Crystal	Space group	Method	Volume [Å³/atom]
PbCdF4	P4/mmm	DFT (r2SCAN)	15
Tl3CrSn2Te6	C2/m	r2SCAN+rVV10	31
Sr2YCu3O6	P4/mmm	r2SCAN+U	14
GaAl4Sb5	Imm2	r2SCAN+rVV10	29
tetragonal EuAgMo2O8	I-4	DFT (r2SCAN)	13
monoclinic Cs2PuI4Cl2	C2/m	r2SCAN+rVV10	41
triclinic C14H12O3	P-1	r2SCAN+rVV10	9
tetragonal Fe2HfAl	P4/mmm	DFT (r2SCAN)	14